When the gas-phase abstraction Pt(acac)2 + OH → Pt(CH3C(O)CHC(CH2)O)(acac) + H2O (acac: acetylacetonate) is calculated with transition-state theory with Eckart tunneling on ωB97M-V//ωB97X-D3(BJ) (remark: not checked against measurements), the log10 k at 100 °C (high-pressure limit, k in cm³ molecule⁻¹ s⁻¹) is -12.7, the log10 k at 200 °C (high-pressure limit, k in cm³ molecule⁻¹ s⁻¹) is -12.7, the log10 k at 300 °C (high-pressure limit, k in cm³ molecule⁻¹ s⁻¹) is -12.6 and the log10 k at 400 °C (high-pressure limit, k in cm³ molecule⁻¹ s⁻¹) is -12.5.

We ran r2SCAN-D4//ωB97X-D3(BJ) on the pre-reaction complex of the gas-phase ligand exchange NbBr5 + Al(CH3)3 → Nb(CH3)Br4 + Al(CH3)2Br (S = 0) (remark: not checked against measurements) and found that its enthalpy relative to the separated reactants at 298 K is -26.1 kJ mol⁻¹.